compound	symmetry	method	result
BaBi2	P21/m	r2SCAN+rVV10	electrons per atom (filled shells, Ba 5p) 6.0; band centre from the Fermi level (filled shells, Ba 5p) -14.13 eV; electrons per atom (filled shells, Bi 6s) 1.9; band centre from the Fermi level (filled shells, Bi 6s) -10.88 eV; electrons per atom (filled shells, Bi 6p) 3.7; band centre from the Fermi level (filled shells, Bi 6p) -2.42 eV
C₁₅H₁₀ClNO	P-1, no. 2	r2SCAN+rVV10	gap slope with pressure -103 meV/GPa; theoretical gap slope with log volume 1.29 eV; theoretical least direct gap slope with log volume 1.27 eV; hydrostatic bulk modulus 12.5 GPa